Calculated properties

HISS gives a slab model of the (110) surface of Ti6C5 (approx. thickness 9 Å, Hf instead of the outermost Ti) an electronic density of states near the Fermi level (within about 0.2 eV) of 0.342 states/eV per atom.
r2SCAN+D3(BJ)-ATM gives a neutral Sn interstitial in Mg3Ga2SnO8 [Cm, #8] (28-site supercell) a calculated widest gap in the density of states around E_F of 0.948 eV and a calculated electronic gap between occupied and empty levels of 0.948 eV.
r2SCAN gives Sc4GaAlN2 [P-6m2, #187] a V/N of 15.9 Å³ per atom.
HSE06 gives the (100) surface of Cs2CuMnCl6 [I4/mmm] (7.2 Å film) an electron affinity (EA) of 5.61 eV.
MACE-MPA-0 (machine-learned potential) predicts that HfNi4P2 [P4_2/mnm, #136] has a V/N of 12.2 Å³ per atom.
GAM gives RbLiCd3O4 [Cm, #8] an effective mass of electrons of 0.25 mₑ.
PBEsol predicts that AgP3O8 [C2/m, #12] has an effective mass of electrons of 0.56 mₑ.
SevenNet-0 (machine-learned potential) gives NiIn3 [P4_2/mnm, #136] a V/N of 21.7 Å³ per atom.
r2SCAN+D3(BJ)-ATM predicts that an Ir dopant on a Sr site in tetragonal SrTiO3 (1-in-8 replacement) has a substitution energy E_sub of 10.97 eV.
r2SCAN+D3(BJ) predicts that Se2PtS6 [C2/m] (remark: doubtful) has a hole conductivity effective mass (directional harmonic mean) of 0.759 mₑ.
HISS gives a Pt dopant on a Ni site in IrNi2Sb6 [P-31m, #162] (1-in-6 replacement) an electronic density of states near the Fermi level (within about 0.4 eV) of 0.227 states/eV per atom.
SevenNet-l3i5 (machine-learned potential) predicts that CsZnCdBO3Cl2 [R3, #146] has a V/N of 26.2 Å³ per atom.
HSE06+D3(BJ) gives Sn2PtS2Se4 [Cm, #8] a calculated E_gap of 1.30 eV.
PBEsol+DMFT gives Y3PdIn5 [P-62m, #189] a largest lasting magnetic moment of any d shell in the paramagnetic regime of 0.015 μ_B, a largest instantaneous d-shell magnetic moment of 0.738 μ_B and a quasiparticle mass renormalisation of 1.001.
PBEsol gives YPt5Al2 [Fmmm, #69] an electronic density of states near the Fermi level (within about 0.4 eV) of 0.234 states/eV per atom.
LDA predicts that BaCdS2 [Pnma, #62] has a formation energy of -1.58 eV atom⁻¹.
vdW-DF3-opt2 predicts that a slab model of the (100) surface of ScAu8Ag2 (thickness ≈ 14 Å, indices referred to the ordered cell, Zn substituted for the outermost Ag) has a workfunction of 4.67 eV.
HSE06 predicts that Hf substituting for Ta (next to 8 Ta) in Ta7Mo5 [Cmmm] (1 in 14) has an electronic density of states near the Fermi level (within about 0.4 eV) of 0.701 states/eV per atom.
r2SCAN+rVV10 predicts that an In dopant on an Ir site (site 2 of 2) in Zr2CrIr2CuAl2 [P-4m2, #115] (1-in-8 replacement) (remark: doubtful: it includes the strain energy of another functional's geometry) has a substitution energy E_sub of 3.25 eV.
optPBE-vdW predicts that an As dopant on a Si site in ilmenite-type ZnSiO3 [R-3, #148] (1-in-8 replacement) has a net spin magnetic moment per cell of 0.925 μ_B and a largest on-site spin moment of 0.212 μ_B.
HSEsol gives the BaSrCdAs2(1 0 0) surface [Cmc2_1, #36] (9.0 Å thick film) an electron affinity (EA) of 2.86 eV.
HISS predicts that TaHf2S4Se2 [Cm, #8] has an electronic density of states near the Fermi level (within about 0.4 eV) of 0.363 states/eV per atom.
PET-OMat-S (machine-learned potential) predicts that the NbNiAl2(1 1 0) surface [P4/mmm, #123] (6.0 Å thick film) has a specific surface energy of 1.77 J/m^2.
rVV10 predicts that an ultrathin sheet of WMoSSe3 [P2_1/m, #11] (1-layer) has a hole conductivity effective mass (directional harmonic mean) of 0.561 mₑ.